{"compound": "ordered BiHf₁₅.₅Ti₅.₅O₄₄", "space_group": "P1, #1", "method": "r2SCAN", "enthalpy of formation [eV/atom]": -3.52}